Calculated properties

Formula  Symmetry  Method  Result
La2Cu6Si3  P-62m  DFT-r2SCAN  stiffness coefficient c11 152 GPa; stiffness coefficient c12 76.3 GPa; stiffness coefficient c13 71.4 GPa; stiffness coefficient c33 157 GPa; stiffness coefficient c44 33.5 GPa
O8 Sn3 Sr2  C2/m, monoclinic  DFT-r2SCAN  stiffness coefficient c46 -2.7 GPa
Ge4 Ta3 Zr2  P21/c, monoclinic  DFT-r2SCAN  stiffness coefficient c11 305 GPa; stiffness coefficient c12 127 GPa; stiffness coefficient c13 93.0 GPa; stiffness coefficient c22 314 GPa; stiffness coefficient c23 91.7 GPa; stiffness coefficient c33 324 GPa
Al1 Cu1 Pd1 Pt1  Pmmm, orthorhombic  DFT-r2SCAN  stiffness coefficient c44 104 GPa; stiffness coefficient c55 108 GPa; stiffness coefficient c66 109 GPa
Cu8 In3 Y1  R3m, rhombohedral  DFT-r2SCAN  stiffness coefficient c11 188 GPa; stiffness coefficient c12 85.7 GPa; stiffness coefficient c13 74.6 GPa; stiffness coefficient c33 198 GPa; stiffness coefficient c44 49.2 GPa; stiffness coefficient c14 -6.3 GPa
C27H20Br2O3  P1, triclinic  r2SCAN+rVV10  stiffness coefficient c11 19.6 GPa; stiffness coefficient c12 11.4 GPa; stiffness coefficient c13 8.4 GPa; stiffness coefficient c22 17.6 GPa; stiffness coefficient c23 8.1 GPa; stiffness coefficient c33 19.4 GPa
CaLaO(BO3)  Pnma  DFT-r2SCAN  stiffness coefficient c44 23.8 GPa; stiffness coefficient c55 55.7 GPa; stiffness coefficient c66 33.4 GPa
double perovskite Ca2MgIrO6  -  DFT-r2SCAN  stiffness coefficient c46 -1.5 GPa
C13H16N2O3  P-1, triclinic  r2SCAN+rVV10  stiffness coefficient c24 5.1 GPa; stiffness coefficient c25 -7.3 GPa; stiffness coefficient c26 -3.7 GPa; stiffness coefficient c34 4.7 GPa; stiffness coefficient c35 -3.5 GPa; stiffness coefficient c36 -4.0 GPa
Al7 Ga1 La2  P4mm, tetragonal  DFT-r2SCAN  stiffness coefficient c11 101 GPa; stiffness coefficient c12 55.5 GPa; stiffness coefficient c13 59.8 GPa; stiffness coefficient c33 119 GPa; stiffness coefficient c44 37.3 GPa; stiffness coefficient c66 47.6 GPa
Nb2 Ru3 Sc1  P4/mmm, tetragonal  DFT-r2SCAN  stiffness coefficient c11 323 GPa; stiffness coefficient c12 152 GPa; stiffness coefficient c13 151 GPa; stiffness coefficient c33 321 GPa; stiffness coefficient c44 75.7 GPa; stiffness coefficient c66 78.9 GPa
Ag1 F12 Nb2  P-1, triclinic  r2SCAN+rVV10  stiffness coefficient c11 31.0 GPa; stiffness coefficient c12 8.9 GPa; stiffness coefficient c13 14.3 GPa; stiffness coefficient c22 45.4 GPa; stiffness coefficient c23 15.7 GPa; stiffness coefficient c33 35.1 GPa